Simulation summary

We ran r²SCAN on a (013)-oriented surface of Sc2S3 (scandium(III) sulfide) (space group Fddd) and found that its surface energy is 0.56 J/m2. When BeCo2O4 (space group Fd-3m) is calculated with r²SCAN, the formation energy is -1.79 eV/atom.